Computed values

Ca2Ni3Be (No. 166) by DFT-r2SCAN -> ρ_calc 4.94 g/cc, energy above the lowest-energy combination of other phases 135 meV/atom, cohesive energy of the solid 3.73 eV atom⁻¹, D(EF) 0.34 per eV per atom
half-Heusler MgPdSb by DFT-r2SCAN -> ρ_calc 6.72 g/cc, energy above the lowest-energy combination of other phases -52 meV/atom, cohesive energy of the solid 3.45 eV atom⁻¹, D(EF) 0.40 per eV per atom
YTh2B6 (P6/mmm) by DFT-r2SCAN -> ρ_calc 8.69 g/cc, energy above the lowest-energy combination of other phases 45 meV/atom, cohesive energy of the solid 6.44 eV atom⁻¹, D(EF) 0.22 per eV per atom
MnFeB2 (No. 26) by DFT-r2SCAN -> ρ_calc 6.61 g/cc, energy above the lowest-energy combination of other phases 18 meV/atom, cohesive energy of the solid 5.44 eV atom⁻¹, D(EF) 0.47 per eV per atom
ZrCuSi (No. 62) by DFT-r2SCAN -> ρ_calc 6.56 g/cc, energy above the lowest-energy combination of other phases -33 meV/atom, cohesive energy of the solid 5.46 eV atom⁻¹, D(EF) 0.39 per eV per atom
CsAuAs2 (C2/m) by r2SCAN+rVV10 -> ρ_calc 6.46 g/cc, cohesive energy of the solid 3.08 eV atom⁻¹
KAgTe2 (No. 139) by r2SCAN+rVV10 -> ρ_calc 5.43 g/cc, energy above the lowest-energy combination of other phases 2 meV/atom, cohesive energy of the solid 2.85 eV atom⁻¹, D(EF) 0.42 per eV per atom
ReAlSi (No. 107) by DFT-r2SCAN -> ρ_calc 9.92 g/cc, cohesive energy of the solid 5.78 eV atom⁻¹
YFe2Co3 (No. 191) by DFT-r2SCAN -> ρ_calc 7.38 g/cc, energy above the lowest-energy combination of other phases 38 meV/atom, cohesive energy of the solid 4.74 eV atom⁻¹, D(EF) 0.46 per eV per atom
Y2CoTiO6 (No. 11) by r2SCAN+U -> ρ_calc 5.54 g/cc, energy above the lowest-energy combination of other phases 9 meV/atom
LuUO4 (No. 123) by DFT-PBEsol -> ρ_calc 10.94 g/cc, D(EF) 0.84 per eV per atom
Hg3Au2S4 (No. 50) by r2SCAN+rVV10 -> ρ_calc 8.66 g/cc, energy above the lowest-energy combination of other phases 39 meV/atom, cohesive energy of the solid 2.60 eV atom⁻¹
CeIrSi (No. 62) by DFT-r2SCAN -> ρ_calc 10.56 g/cc, energy above the lowest-energy combination of other phases 48 meV/atom, cohesive energy of the solid 6.25 eV atom⁻¹, D(EF) 1.25 per eV per atom
Gd2FeIr3Si4 (No. 115) by DFT-r2SCAN -> ρ_calc 10.84 g/cc, energy above the lowest-energy combination of other phases 7 meV/atom, cohesive energy of the solid 6.27 eV atom⁻¹, D(EF) 0.29 per eV per atom
CsTlY2Te4 (No. 10) by r2SCAN+rVV10 -> ρ_calc 5.74 g/cc, energy above the lowest-energy combination of other phases 40 meV/atom, cohesive energy of the solid 4.15 eV atom⁻¹
RbAgSe (P63/mmc) by DFT-r2SCAN -> ρ_calc 5.08 g/cc, energy above the lowest-energy combination of other phases -30 meV/atom, cohesive energy of the solid 2.86 eV atom⁻¹
Na3ScO3 (R-3c) by DFT-r2SCAN -> ρ_calc 3.16 g/cc, cohesive energy of the solid 4.54 eV atom⁻¹
MnCoH (No. 123) by DFT-PBE -> ρ_calc 7.72 g/cc, energy above the lowest-energy combination of other phases 49 meV/atom, cohesive energy of the solid 3.71 eV atom⁻¹, D(EF) 0.58 per eV per atom
Li4GeO4 (No. 215) by DFT-r2SCAN -> ρ_calc 3.36 g/cc, energy above the lowest-energy combination of other phases 136 meV/atom, cohesive energy of the solid 4.41 eV atom⁻¹
Tl3OI (No. 62) by r2SCAN+rVV10 -> ρ_calc 8.01 g/cc, energy above the lowest-energy combination of other phases 206 meV/atom, cohesive energy of the solid 2.77 eV atom⁻¹
Ba2VO4 (No. 139) by r2SCAN+U -> ρ_calc 6.09 g/cc, energy above the lowest-energy combination of other phases 21 meV/atom
anti-Ruddlesden-Popper Sr4P2O by DFT-PBE -> ρ_calc 3.81 g/cc, energy above the lowest-energy combination of other phases -16 meV/atom, cohesive energy of the solid 3.92 eV atom⁻¹
LaMn (Pm-3m) by DFT-r2SCAN -> ρ_calc 5.85 g/cc, energy above the lowest-energy combination of other phases 74 meV/atom, cohesive energy of the solid 3.52 eV atom⁻¹, D(EF) 0.81 per eV per atom
CsBaAs (No. 129) by DFT-PBE -> ρ_calc 4.09 g/cc, energy above the lowest-energy combination of other phases -21 meV/atom, cohesive energy of the solid 2.62 eV atom⁻¹